Compound	Symmetry	Functional	Result
monoclinic In₆N₂P₃Sb	Pm	r²SCAN	unit-cell parameter a 5.686 angstrom; unit-cell parameter b 3.985 angstrom; c-axis lattice parameter 12.26 angstrom; density ρ 5.570 g/cc; average distance from each atom to its closest neighbor 2.364 angstrom; β (conventional cell) 90.30 degrees
triclinic C₆H₃F₅O₃Se	P1̄	r2SCAN+D3(BJ)	unit-cell parameter a 4.622 angstrom; c-axis lattice parameter 17.02 angstrom; density ρ 2.446 g/cc; average distance from each atom to its closest neighbor 1.278 angstrom; min. Se–1NN distance 1.653 angstrom; first-shell Se bond distance (max.) 1.967 angstrom
rhombohedral Ga₂Al₃NAs₄	R3m	r²SCAN	unit-cell parameter a 3.850 angstrom; c-axis lattice parameter 47.09 angstrom; density ρ 4.401 g/cc; average distance from each atom to its closest neighbor 2.281 angstrom
SrIrNi	Imma	r²SCAN	unit-cell parameter a 5.247 angstrom; unit-cell parameter b 5.373 angstrom; c-axis lattice parameter 7.580 angstrom; density ρ 10.52 g/cc; average distance from each atom to its closest neighbor 2.794 angstrom